Computed values

crystal & space group & method & difference between the highest and the lowest plasma frequency in r2SCAN [eV] \\
\hline
ordered Sr$_{0.5}$Ca$_{0.5}$CuO$_{2}$ & Amm2, no. 38 & r2SCAN & 5.35 \\